Simulation summary

r²SCAN run on Ga2O3 in the amorphous state, O atom (bonded to 3 Ga; 2.98 Å from the defect) at interstitial H (charge -1; as a hydroxyl; nearest metals Ga at 2.5 Å, Ga at 2.5 Å, Ga at 2.7 Å, Ga at 3.2 Å and Ga at 3.2 Å) (remark: such values missed their lab check; a learned potential made the glass; metals trap two of the electrons) finished: C_Q (e²qQ/h) of ¹⁷O = 5.46 MHz, electric field gradient asymmetry parameter = 0.43
HISS + one-dimensional multiphonon theory with HSE06 coupling run on wurtzite AlN [P63mc], Be on Al's site next to interstitial H, net spin 1 μB at charge -1 and 0 μB at charge -2 (remark: one charge is never the lowest (negative U); the pair isn't bound at some charges; from an extrapolated curve; other routes probably dominate; depends on where the coupling is taken; such values missed their lab check badly, and real capture can be far faster) finished: direct nonradiative multiphonon hole capture cross section at T = 300 K, initial charge state -2 = 1.1e-19 cm²
r2SCAN+rVV10 run on perovskite CaTiO3:La,Sc (4 La_Ca + 4 Sc_Ti per 8 f.u.), SG P1, 1 SQS cell, unstressed, pc axes a ≤ b ≤ c (remark: this method missed its lab check; the perovskite cell's tilts and polarity may come from its cation order; the cell is polar, so this may be a frozen ferroelectric's response) finished: polar soft-mode frequency ωSM along a = 139 cm⁻¹, soft-mode frequency along the b axis = 163 cm⁻¹, ω_soft (E ∥ c) = 59 cm⁻¹, Δε_soft/ε_ion along a = 0.15, fraction of the b-axis ionic permittivity due to the soft mode = 0.14, relative weight of the soft mode in the phonon part of the permittivity (E ∥ c) = 0.81
r2SCAN ΔSCF run on amorphous oxide of Ga and Zn in the atomic ratio 1:1, nearest metal to an H on metal at an O vacancy holding one H (charge -1; with two electrons trapped on metals) (remark: not checked against measurements; a learned potential made the glass; some sites may ionize in a larger cell; some sites aren't minima in HSE06; some sites include a lasting rearrangement of the glass) finished: intersite spread in the chemical shift of the Zn 2p photoelectron binding energy (1σ, restricted to the 11 sites where that atom is Zn) = 0.31 eV
r2SCAN ΔSCF on HSE06 geometries run on pseudomorphic Al0.25Ga0.75N layer on a GaN(0001) substrate, Al atom (bonded to 3 N at 1.87 to 1.91 Å; 1.9 Å from the defect's centre; 1.0 Å into the Al0.25Ga0.75N from the interface at the N face (000-1) of GaN) at an N vacancy (charge 0; spin moment 1 μB; 1.6 Å into the Al0.25Ga0.75N from the interface at the N face (000-1) of GaN) in a stack (remark: atoms' shifts narrowly missed their lab check; one small model of the interface; the alloy is an ordered stand-in; the mean of any spin-split line; includes a move of the unpaired electrons, which photoemission may not show; the frozen core made Al's shifts 12% off in test molecules) finished: EB(Al 2p, with defect) − EB(Al 2p, same atom without defect) = -0.03 eV
r2SCAN+rVV10//rev-vdW-DF2 run on reaction AlH3(N(CH3)3)* → AlH2(N(CH3)3)* + H* on Al-terminated D023-ZrAl3(110) (remark: the same calculation in rev-vdW-DF2 missed its lab check; only an estimate, as no saddle converged) finished: activation energy from the adsorbed reactant = 0.08 eV, ETS − E(gas-phase reactant) = -1.85 eV
r2SCAN ΔSCF on r2SCAN+rVV10 geometries run on (2×1)-reconstructed Ge(100) surface with one Ge–OH and one Ge–H per dimer, all Ge–OH on the same side of the row, C atom (in C5H2F6O2; bonded to 2 C and O) of reacted hexafluoroacetylacetone (enol) (turned into C5H3F6O3 (with OH from the slab, on Ge)), adsorbate coverage of 0.78 per nm² (remark: not checked against measurements; other products may be lower) finished: initial-state part of the C 1s shift (relative to C bonded to O and 2 C in gaseous Hhfac, 1.31, 1.36 and 1.52 Å from its heavy neighbours) = -1.30 eV
HSE06 ΔSCF on r2SCAN+rVV10 geometries run on hydroxylated (-111) surface of monoclinic HfO2 (2.3 terminal OH/nm², 2.3 bridging OH/nm², 2.3 H2O/nm²), Si atom (bonded to 3 C and Cl) of intact adsorbed SiMe3Cl, adsorbate coverage of 0.76 per nm² (remark: its lab check passed, but had no case like this) finished: Si 2p3/2 binding energy (referenced to the vacuum level of the adsorbate-free surface, calibrated to one measured line) = 106.61 eV